Simulation summary

Task: estimate the DFT-r2SCAN result for Sr₄BiMoH₄ (Cmmm).
Answer: density of states within about 0.4 eV of the Fermi level 0.173 states/eV per atom, spin polarisation near the Fermi level 35.93 % and highest zone-centre vibration of the computed cell 1007 cm⁻¹

Task: estimate the DFT-HSE06 result for CuBSe₂ (C2/m).
Answer: density of states within about 0.4 eV of the Fermi level 0.161 states/eV per atom